Computed values

BaFeP<sub>2</sub>Rh [I-4m2, tetragonal] was studied in DFT (LDA), where its electronic density of states near the Fermi level (within about 0.2 eV) equals 0.455 states/eV per atom.
GeNi<sub>5</sub> [Cmmm, orthorhombic] (on the lattice of Ni5Si) was studied in DFT-PBEsol, where its electronic density of states near the Fermi level (within about 0.2 eV) equals 1.297 states/eV per atom, its spin polarization near E<sub>F</sub> equals -5.73 % and its maximum site-projected spin moment equals 0.039 μ_B.
Within HSE12+SOC, BHfRh<sub>2</sub>Ru [P4/mmm, tetragonal] is found to have an electronic density of states near the Fermi level (within about 0.2 eV) of 0.392 states/eV per atom.
Within HISS, Al<sub>4</sub>CuGa<sub>2</sub>Y [P4/mmm, tetragonal] is found to have an electronic density of states near the Fermi level (within about 0.2 eV) of 0.213 states/eV per atom.
Within DFT-HSE06, P<sub>2</sub>Ru<sub>2</sub>Y [I4/mmm, tetragonal] is found to have an electronic density of states near the Fermi level (within about 0.2 eV) of 0.285 states/eV per atom.
CmPt<sub>2</sub> [Fd-3m, cubic] was studied in DFT-HSE06, where its electronic density of states near the Fermi level (within about 0.2 eV) equals 0.331 states/eV per atom, its spin polarization near E<sub>F</sub> equals 26.07 % and its maximum site-projected spin moment equals 6.956 μ_B.
Within DFT (LDA), Zr2AlC MAX phase [P63/mmc] is found to have an electronic density of states near the Fermi level (within about 0.2 eV) of 0.346 states/eV per atom.
Within DFT-r2SCAN, AsMgPd<sub>2</sub> [Fm-3m, cubic] (on the lattice of MgPd2Sb) is found to have an electronic density of states near the Fermi level (within about 0.2 eV) of 0.408 states/eV per atom and a Fermi-surface average of v<sub>F</sub> of 5.540 10⁵ m/s.
Within DFT-HSE06, AuHgPd<sub>2</sub>Sc<sub>2</sub> [Amm2, orthorhombic] is found to have an electronic density of states near the Fermi level (within about 0.2 eV) of 0.382 states/eV per atom.
In<sub>4</sub>Sr [I4/mmm, tetragonal] was studied in BEEF-vdW, where its electronic density of states near the Fermi level (within about 0.2 eV) equals 0.322 states/eV per atom.
Within DFT-HSE06, AgAuTi [I4mm, tetragonal] is found to have an electronic density of states near the Fermi level (within about 0.2 eV) of 0.321 states/eV per atom, a spin polarization near E<sub>F</sub> of 31.51 % and a maximum site-projected spin moment of 0.621 μ_B.
In<sub>2</sub>SiZr [I4/mmm, tetragonal] was studied in TPSS, where its electronic density of states near the Fermi level (within about 0.2 eV) equals 0.526 states/eV per atom and its Fermi-surface average of v<sub>F</sub> equals 5.338 10⁵ m/s.
As<sub>3</sub>Sc<sub>4</sub>Te [Cmmm, orthorhombic] was studied in LAK, where its electronic density of states near the Fermi level (within about 0.2 eV) equals 0.269 states/eV per atom.
Ti2Ru6B [Fm-3m] was studied in DFT-PBEsol, where its electronic density of states near the Fermi level (within about 0.2 eV) equals 1.171 states/eV per atom, its G<sub>H</sub> equals 112.8 GPa, its Young's modulus (Voigt–Reuss–Hill average) equals 297.4 GPa, its elastic stiffness c11 equals 400.6 GPa, its elastic stiffness c12 equals 208.2 GPa and its elastic stiffness c44 equals 125.5 GPa.
Within AM05, PTi [R3m, rhombohedral] is found to have an electronic density of states near the Fermi level (within about 0.2 eV) of 0.339 states/eV per atom and a Fermi-surface average of v<sub>F</sub> of 2.805 10⁵ m/s.
AuNi<sub>2</sub>Si [P4/mmm, tetragonal] (on the lattice of Ni2AuGa) was studied in DFT (LDA) (remark: doubtful), where its electronic density of states near the Fermi level (within about 0.2 eV) equals 0.747 states/eV per atom and its maximum site-projected spin moment equals 0.000 μ_B.
Within DFT-PBEsol, NTi (+2.4% shear strain between [001] and [110]) is found to have an electronic density of states near the Fermi level (within about 0.2 eV) of 0.400 states/eV per atom, a Fermi-surface average of v<sub>F</sub> of 7.296 10⁵ m/s, a directionally averaged bare plasma frequency of 7.916 eV, an orientationally averaged ρλ figure of merit of 5.923 10⁻¹⁶ Ω m², an E(ε) − E(0) of 2.985 meV atom⁻¹ and a shearing stress of 4.158 GPa. In experiments on unstrained NTi (Fm-3m), the plasma energy is 7 eV.
Within DFT (LDA), Co<sub>4</sub>Mn<sub>3</sub>Zn [R-3m, rhombohedral] is found to have an electronic density of states near the Fermi level (within about 0.2 eV) of 1.043 states/eV per atom, a spin polarization near E<sub>F</sub> of 53.98 % and a maximum site-projected spin moment of 2.672 μ_B.
Within r²SCAN+SOC, NbRuTaW [P4mm, tetragonal] is found to have an electronic density of states near the Fermi level (within about 0.2 eV) of 0.390 states/eV per atom and a Fermi-surface average of v<sub>F</sub> of 3.761 10⁵ m/s.
Within DFT (LDA), gamma-CMo (+2% biaxial strain in the (0001) plane) is found to have an electronic density of states near the Fermi level (within about 0.2 eV) of 0.218 states/eV per atom, a Fermi-surface average of v<sub>F</sub> of 5.715 10⁵ m/s, an E(ε) − E(0) of 20.13 meV atom⁻¹ and a mean in-plane stress σ<sub>∥</sub> (positive = tensile) of 15.55 GPa.
Within DFT-PBEsol, Au<sub>2</sub>BaPd [R-3m, rhombohedral] is found to have an electronic density of states near the Fermi level (within about 0.2 eV) of 0.488 states/eV per atom, a Fermi-surface average of v<sub>F</sub> of 6.187 10⁵ m/s, a G<sub>H</sub> of 23.09 GPa, a Young's modulus (Voigt–Reuss–Hill average) of 61.55 GPa, an elastic stiffness c11 of 138.9 GPa and an elastic stiffness c12 of 61.78 GPa.
Au<sub>2</sub>CaIn<sub>2</sub>Mg [P-3m1, trigonal] (on the lattice of SrMgAu2In2) was studied in AM05, where its electronic density of states near the Fermi level (within about 0.2 eV) equals 0.381 states/eV per atom.
Within optB88-vdW, Ba<sub>2</sub>NbO<sub>6</sub>Zr [Fm-3m, cubic] (at 4 GPa) is found to have an electronic density of states near the Fermi level (within about 0.2 eV) of 0.216 states/eV per atom.
Within DFT (LDA), alpha-Al<sub>3</sub>Y is found to have an electronic density of states near the Fermi level (within about 0.2 eV) of 0.340 states/eV per atom.
C<sub>4</sub>MoSi<sub>3</sub> [Cm, monoclinic] was studied in GFN1-xTB (tight binding), where its electronic density of states near the Fermi level (within about 0.2 eV) equals 0.387 states/eV per atom.
Within DFT-PBEsol, KBaTa2O6 [Fm-3m] is found to have an electronic density of states near the Fermi level (within about 0.2 eV) of 0.162 states/eV per atom, a G<sub>H</sub> of 115.2 GPa, a Young's modulus (Voigt–Reuss–Hill average) of 290.1 GPa, an elastic stiffness c11 of 412.4 GPa, an elastic stiffness c12 of 94.83 GPa and an elastic stiffness c44 of 92.73 GPa.
PtCu [P4/nmm] was studied in optB88-vdW, where its electronic density of states near the Fermi level (within about 0.2 eV) equals 0.786 states/eV per atom and its Fermi-surface average of v<sub>F</sub> equals 4.387 10⁵ m/s.
Within MS0, AsIn<sub>4</sub>P<sub>2</sub>Te [Cmmm, orthorhombic] is found to have an electronic density of states near the Fermi level (within about 0.2 eV) of 0.358 states/eV per atom.
Within mBEEF, AgBaSi<sub>3</sub> [I4mm, tetragonal] is found to have an electronic density of states near the Fermi level (within about 0.2 eV) of 0.209 states/eV per atom.
Cu<sub>3</sub>Ru [Pmmm, orthorhombic] (on the lattice of RuIr3) was studied in rSCAN, where its electronic density of states near the Fermi level (within about 0.2 eV) equals 0.902 states/eV per atom and its Fermi-surface average of v<sub>F</sub> equals 3.244 10⁵ m/s.
Mg2Zr2Hg [I4/mmm] was studied in HSE12, where its electronic density of states near the Fermi level (within about 0.2 eV) equals 0.632 states/eV per atom, its G<sub>H</sub> equals 28.64 GPa, its Young's modulus (Voigt–Reuss–Hill average) equals 75.69 GPa, its elastic stiffness c11 equals 88.62 GPa, its elastic stiffness c12 equals 72.82 GPa and its elastic stiffness c13 equals 58.52 GPa.
Mo<sub>3</sub>Ti [P4/nmm, tetragonal] was studied in DFT-PBEsol (remark: doubtful), where its electronic density of states near the Fermi level (within about 0.2 eV) equals 0.658 states/eV per atom.